BEEF-vdW gives Be substituting for Ni in Ni3In (Pm-3m) (1 in 24) (remark: doubtful: it includes the strain energy of another functional's geometry) a ΔE_sub of -0.02 eV.

r2SCAN+rVV10 gives Rb substituting for Ba in BaMgLaRuO6 (I-4) (1 in 4) (remark: not the ground state) a total magnetization of the cell of 11 μ_B and a largest atomic spin magnetic moment of 1.580 μ_B.

HISS predicts that a (100)-oriented surface of monoclinic Al₂Ga₂Mn₃ (C2/m, No. 12) (8.1-Å-thick slab) has a density of states within about 0.2 eV of the Fermi energy of 0.393 states/eV per atom, a spin polarisation near the Fermi level of -35.85 % and a largest atomic spin magnetic moment of 4.245 μ_B.

DFT-HSE06 gives a neutral arsenic vacancy (V_As) (site 1 of 4) in rhombohedral Al₂PAs (R3m, No. 160) (48-site supercell, all Δμ = 0 relative to the elemental phases) (remark: doubtful: it includes the strain energy of another functional's geometry) a defect formation energy of 4.51 eV.

PET-OMat-S (machine-learned potential) gives rhombohedral In₈AuPd₆ (R-3, No. 148) a bulk modulus of 91 GPa.

GAM gives orthorhombic scandium vanadate (Cmcm, No. 63) a median energy of optical transitions of 5.967 eV.

r2SCAN+rVV10 predicts that a manganese-on-nickel substitution (Mn_Ni) in orthorhombic InNiZrSe₃ (Cmcm, No. 63) (substitution level 1/6) (remark: doubtful: it includes the strain energy of another functional's geometry) has a ΔE_sub of -0.90 eV.

DFT-r2SCAN gives triclinic Cu₄Si₂Te₃Se₃ (P1, No. 1) a CBM effective mass of 0.11 m_0.

HSEsol predicts that a (100)-oriented surface of orthorhombic Cu₂GeS₂Te (Imm2, No. 44) (7.8-Å-thick slab) has a computed band-gap energy of 1.14 eV.

DFT-r2SCAN predicts that IrSnSe (P21/c) has a minimum nearest-neighbour distance of 2.462 Å.

DFT-HSE06 predicts that a (110)-oriented surface of cubic Cs₂GeBr₆ (Fm-3m, No. 225) (3.8-Å-thick slab) has an E_vac − E_CBM of 4.28 eV.

vdW-DF-cx gives a neutral germanium vacancy (V_Ge) (site 4 of 4) in monoclinic IrRh₃Ge₄ (Pm, No. 6) (periodic cell with 32 atoms) a density of states within about 0.4 eV of the Fermi energy of 0.513 states/eV per atom.

DFT-PBEsol predicts that a neutral selenium vacancy (V_Se) (next to 4 Mn and 1 Rh) in triclinic RhMn₂Se₄ (P1, No. 1) (35-site supercell, all Δμ = 0 relative to the elemental phases) has a defect formation energy of 1.90 eV.

DFT-HSE06 predicts that a (11-20)-oriented surface of trigonal ZnMgS₂ (P3m1, No. 156) (3.9-Å-thick slab) has a computed smallest valence-to-conduction band gap at the same k-point of 4.456 eV.

DFT-PBEsol predicts that a neutral platinum vacancy (V_Pt) (11-fold site) in tetragonal Pt₅CrP (P4/mmm, No. 123) (periodic cell with 28 atoms) has an average displacement of first-nearest-neighbor atoms away from the defect site of -0.054 Å and a maximum change in position of a host atom of 0.084 Å.

DFT-r2SCAN predicts that a neutral carbon vacancy (V_C) (next to 3 Mo and 1 Si) in rhombohedral MoSiC₂ (R3m, No. 160) (periodic cell with 32 atoms) has a density of states within about 0.4 eV of the Fermi energy of 0.379 states/eV per atom.